DFT results

We ran GGA-PBEsol on Co substituting for Pt (next to 3 Al and 6 Hf) in HfPtAl in P-62m (1 in 9) and found that its ΔE_sub is 1.30 eV.